DFT results

crystal; space group; case; method; remark; result
bilayer of WSSe (S-W-Se from the bottom) on MoSSe (S-Mo-Se from the bottom) in AbA AcA stacking; -; sites lettered from the bottom, anions in capitals, strained to a common lattice; HSE06-D3(BJ) on r2SCAN+rVV10 geometries; not checked against measurements; electrostatic potential step (vacuum above minus below) 1509.3 mV
m-HfO2 (001) slab in vacuum (P21/c, 4 cation layers); -; bare; one-shot HSE06 on r2SCAN+rVV10 orbitals and geometries; "not checked against measurements; the k-mesh can miss a band edge"; "ionisation energy (mean of both faces) 8.18 eV; electron affinity (mean of both faces) 2.77 eV; theoretical band gap (counting any surface states) 5.40 eV"
amorphous InGaZnO_x (In/Ga/Zn molar ratio 4/2/3); -; "O atom (bonded to 2 In and 1 Ga; 3.29 Å from the defect) at interstitial H (charge -1; as H on metal; nearest metals In at 2.0 Å, In at 2.0 Å, In at 2.3 Å, Zn at 3.0 Å and Zn at 3.0 Å)"; r2SCAN meta-GGA; "not checked against measurements; a learned potential made the glass; usually not the lowest form at this charge; includes a lasting rearrangement of the glass; without the cell's charged background, about 0.2 eV higher per unit of positive charge; with the core hole its sign may differ"; "initial-state O 1s binding-energy shift (relative to its element's mean in the defect-free film) 0.07 eV; initial-state O 1s binding-energy shift (relative to the same atom without the defect) -0.34 eV"
the reaction MoOCl4* → MoCl4* + O* on Mo(321); -; -; harmonic transition-state theory on rev-vdW-DF2; "this method missed its lab check on barriers; it probably has a faster way to split; only an estimate, as no saddle converged; further bonds break past the saddle"; "log10 of the forward rate constant in s⁻¹ (200 °C) 9.6; log10 of the forward rate constant in s⁻¹ (300 °C) 10.1; log10 of the forward rate constant in s⁻¹ (400 °C) 10.5; log10 of the backward rate constant in s⁻¹ (300 °C, per site at unit coverages) 4.4; log10 of the reaction probability per collision from the gas (300 °C) 0.0"
3C-SiC; F-43m; Cr-for-C substitution; DD-RSH-CAM; "a further charge may be stable; this method missed its lab check"; "highest stable charge 3 e; lowest stable charge 0.00 e"
NH2/NH-terminated a-Si3N4 (4.3 NH2 nm⁻², 4.3 NH nm⁻²); -; "etch step (*N)2SiF2 + HF(g) + NH3(g) → (*N)SiF3 + *NH + NH3(g) (HF breaking the Si-N back bond, with NH3 as the proton's relay; once the site has reacted with 1 HF), at the Si that starts bonded to F at 1.59, F at 1.61, N at 1.73 and N at 1.75 Å, whose 1.75 Å bond breaks, 1.16 nm² cell"; transition-state theory on rev-vdW-DF2//r2SCAN+rVV10; "r2SCAN+rVV10 missed its lab check on barriers; a lower path may exist; its edge-sharing tetrahedra may be unusually reactive; one patch of a glass that a learned potential made; one site of one small amorphous model; the surface is metastable, as it has a lower form"; "log10 of the rate constant of crossing the barrier in s⁻¹ (from the adsorbed state, 25 °C) -11.5; log10 of the rate constant of crossing the barrier in s⁻¹ (from the adsorbed state, 250 °C) -2.0; log10 of the rate constant of crossing the barrier in s⁻¹ (from the adsorbed state, 600 °C) 3.0"
Ir(111) surface with a 1/4 ML (2×2) oxygen overlayer in fcc hollow sites; -; "N atom (in N2; bonded to N) of reacted N2O (split into N2 (on Ir) and O (on Ir)), coverage 0.98 per nm²"; r2SCAN ΔSCF on r2SCAN+rVV10 geometries; other products may be lower; core-level N 1s binding energy (from the Fermi level, calibrated to one measured line) 399.00 eV
reaction PtF6(g) + 3 SiH3CH3(g) → PtSi(s) + 2 SiF3CH3(g) + 9/2 H2(g) + CH3(g); -; -; ωB97M-V with measured sublimation enthalpies and rev-vdW-DF2's formation energy of the solid; this method missed its lab check; reaction enthalpy at 298 K -19.17 eV